DFT results

| Crystal | Symmetry | Case | Method | Calculated band gap [eV] |
|---|---|---|---|---|
| F | Fmmm | at 6 GPa | r²SCAN+D3(BJ) | 2.32 |
| Li₂MnSiSe₄ | No. 121 | +2.25% biaxial strain parallel to (001), zero out-of-plane strain | HSE06 | 2.97 |
| La4PdO7 | C2/m | -4.5% uniaxial strain along [100] | mBJ | 1.46 |
| LuZr₄In | No. 65 | - | HSE12s+SOC | 0.00 |